Calculated properties

formula & space group & method & remark & top zone-centre optical mode [1/cm] \\
\hline
Ra$_2$ZnBi$_2$ & Ibam & PET-MAD-S 1.6 (machine-learned potential) & without LO-TO splitting & 143 \\